Calculated properties

Compound; Case; Method; Remark; ICOHP before modification, averaged over the intact back bonds between O and lifted surface Al bound to 2 added Br [eV]; ⟨ICOHP⟩ of intact Al–O back bonds after modification (lifted surface Al carrying 2 added Br) [eV]
initially clean α-Al₂O₃(11̄02) surface after adsorption of 6.6 HBr molecules per nm²; 1.22 nm² cell; r2SCAN+rVV10; "a rebuilt layer, which a real surface needn't reach; from a provisional projection"; -6.09; -5.54